* BaPb2Te3 (Immm): r2SCAN + SOC VB spin splitting 0.00 meV, α (VB spin splitting) 0.00 eV Å, spin splitting of the conduction band 0.00 meV, conduction-band spin-splitting coefficient α 0.00 eV Å
* C3H16Cd2N2O14S3 (P-1): r2SCAN + SOC VB spin splitting 0.00 meV, α (VB spin splitting) 0.00 eV Å, spin splitting of the conduction band 0.00 meV, conduction-band spin-splitting coefficient α 0.00 eV Å
* C6H12F6O8S4Sr (C2/c): r2SCAN + SOC VB spin splitting 0.00 meV, α (VB spin splitting) 0.00 eV Å, spin splitting of the conduction band 0.00 meV, conduction-band spin-splitting coefficient α 0.00 eV Å
* K3CuO3 (potassium copper oxide) (P-1): r2SCAN + SOC VB spin splitting 0.00 meV, α (VB spin splitting) 0.00 eV Å, spin splitting of the conduction band 0.00 meV, conduction-band spin-splitting coefficient α 0.00 eV Å
* CaSc2ZrO6 (calcium scandium zirconium oxide) (R3): r2SCAN + SOC VB spin splitting 0.00 meV, spin splitting of the conduction band 16 meV
* NbTeSeI2 (C2/m): r2SCAN + SOC VB spin splitting 0.00 meV, α (VB spin splitting) 0.00 eV Å, spin splitting of the conduction band 0.00 meV, conduction-band spin-splitting coefficient α 0.00 eV Å
* calcium acetylide (CaC2) (Immm): r2SCAN + SOC VB spin splitting 0.00 meV, α (VB spin splitting) 0.00 eV Å, spin splitting of the conduction band 0.00 meV, conduction-band spin-splitting coefficient α 0.00 eV Å
* Ba2Zn2(PO4)2(TeO3) (P2_1/c): r2SCAN + SOC VB spin splitting 0.00 meV, α (VB spin splitting) 0.00 eV Å, spin splitting of the conduction band 0.00 meV, conduction-band spin-splitting coefficient α 0.00 eV Å
* RbLuMgS3 (rubidium lutetium magnesium sulfide) (Cmcm): r2SCAN + SOC VB spin splitting 0.00 meV, α (VB spin splitting) 0.00 eV Å, spin splitting of the conduction band 0.00 meV, conduction-band spin-splitting coefficient α 0.00 eV Å
* Ag3PTe4 (Pmn2_1): r2SCAN + SOC VB spin splitting 0.00 meV, α (VB spin splitting) 0.56 eV Å, spin splitting of the conduction band 0.00 meV, conduction-band spin-splitting coefficient α 0.53 eV Å
* Sb2AsSe2 (C2/m): r2SCAN + SOC VB spin splitting 0.00 meV, α (VB spin splitting) 0.00 eV Å, spin splitting of the conduction band 0.00 meV, conduction-band spin-splitting coefficient α 0.00 eV Å
* diantimony pentoxide (Sb2O5) (Cmcm): r2SCAN + SOC VB spin splitting 0.00 meV, α (VB spin splitting) 0.00 eV Å, spin splitting of the conduction band 0.00 meV, conduction-band spin-splitting coefficient α 0.00 eV Å
* Tl4CaCd3F12 (Im-3m): r2SCAN + SOC VB spin splitting 0.00 meV, α (VB spin splitting) 0.00 eV Å, spin splitting of the conduction band 0.00 meV, conduction-band spin-splitting coefficient α 0.00 eV Å
* Ti4Fe8GeSi3 (R-3m): r2SCAN + SOC VB spin splitting 0.00 meV, α (VB spin splitting) 0.00 eV Å, spin splitting of the conduction band 0.00 meV, conduction-band spin-splitting coefficient α 0.00 eV Å
* Ra2LaSbO6 (Fm-3m): r2SCAN + SOC VB spin splitting 0.00 meV, α (VB spin splitting) 0.00 eV Å, spin splitting of the conduction band 0.00 meV, conduction-band spin-splitting coefficient α 0.00 eV Å
* Ag(NH3)2F·2NH3 (Pnna): r2SCAN + SOC VB spin splitting 0.00 meV, α (VB spin splitting) 0.00 eV Å, spin splitting of the conduction band 0.00 meV, conduction-band spin-splitting coefficient α 0.00 eV Å